{"formula": "SmMoO4F", "sg": "P21/c", "xc": "r²SCAN", "formation energy from the elements [eV atom⁻¹]": -3.1}
{"formula": "Ba2TaVO6", "sg": "I4/mmm", "xc": "r2SCAN+U", "formation energy from the elements [eV atom⁻¹]": -3.2}
{"formula": "CuInTeS", "sg": "I212121", "xc": "r2SCAN+rVV10", "formation energy from the elements [eV atom⁻¹]": -0.4}
{"formula": "Ba2Mg2CuP3", "sg": "P63/mmc", "xc": "r²SCAN", "formation energy from the elements [eV atom⁻¹]": -1.0}
{"formula": "Cu2MgSiSeS3", "sg": "Cm", "xc": "r²SCAN", "formation energy from the elements [eV atom⁻¹]": -0.8}
{"formula": "zirconium tungsten molybdate (ZrWMoO8)", "sg": "P3m1", "xc": "r2SCAN+rVV10", "formation energy from the elements [eV atom⁻¹]": -2.6}
{"formula": "ScIrO4", "sg": "P21/c", "xc": "r²SCAN", "formation energy from the elements [eV atom⁻¹]": -2.1}
{"formula": "Zn2AlO2N", "sg": "Cmc21", "xc": "r²SCAN", "formation energy from the elements [eV atom⁻¹]": -1.7}